Compound & Space group & Method & Result \\
\hline
AlBiSe & No. 36 & PBEsol & volume 28.5 Å³ per atom \\
Pb2SnZrO6 & P4/mmm & MACE-MPA-0 (machine-learned potential) & formation energy -2.02 eV per atom \\
Li3PTe2S2 & Pc & PBEsol & formation energy -0.69 eV per atom \\
LaY$_{2}$In$_{3}$Se$_{6}$ & No. 15 & r2SCAN & hole mass (harmonic mean over directions) 0.258 m_e; energy relative to the C2/m order with 67% unlike pairs -0.427 meV/atom \\